DFT results

Calculations on the band of the torsion of OH bonded to Si (one mode per cell) at the reacting site after the step Hf-O-H* + ZnEt2 → Hf-O-ZnEt* + C2H6 (earlier: HfCl4 binds at O-H and loses Cl as HCl, then H2O replaces the grafted group's Cl with OH, releasing HCl (three times)) on hydroxylated α-cristobalite SiO2(101) (single silanols, 4.9 OH/nm²) (1.6 nm² cell) with PBEsol (remark: not checked against measurements; another conformer than in r2SCAN+rVV10; the product may have lower forms) yield an IR intensity per cell with the field normal to the surface of 0.0 km/mol.